Calculated properties

K1 Se2 Tl3 in C2/m was studied in r2SCAN+rVV10, where its formation energy equals -0.63 eV per atom. AuSi in Imma was studied in DFT-r2SCAN, where its formation energy equals 0.32 eV per atom. Within r2SCAN+rVV10, Lu1 Na1 S2 in R-3m is found to have a formation energy of -2.12 eV per atom. Within DFT-r2SCAN, 211 MAX phase Cr2AlC is found to have a formation energy of -0.13 eV per atom. Cd3 In6 Mg2 in P-1 was studied in DFT-r2SCAN, where its formation energy equals -0.02 eV per atom. Within r2SCANh, Bi1 Cu16 N32 P15 in I-4 is found to have a formation energy of -0.21 eV per atom. Within DFT-r2SCAN, La5Bi4Te in Immm is found to have a formation energy of -1.44 eV per atom. Na2HgSnS4 in I-4 was studied in r2SCAN+rVV10, where its formation energy equals -0.79 eV per atom. Within DFT-r2SCAN, Zr2TaFe8Al in R3m is found to have a formation energy of -0.17 eV per atom. Within DFT-r2SCAN, As1 Sc3 Te3 in I4132 is found to have a formation energy of -1.46 eV per atom. C1 Zr36 in P-3m1 (no spin) was studied in DFT-r2SCAN, where its formation energy equals -0.04 eV per atom. Within r2SCAN+rVV10, Ag8 Hg16 In7 Nb1 Se32 in P1 is found to have a formation energy of -0.33 eV per atom.